DFT results

HfBr₄ on the bare copper (111) surface, not dissociated, surface concentration 1.14E14 cm-2 | r²SCAN+rVV10 | shortest bond from adsorbate Hf to surface Cu: 2.42 Å | shortest bond from adsorbate Br to surface Cu: 2.61 Å | largest change in Br-Hf bond length on adsorption: 0.182 Å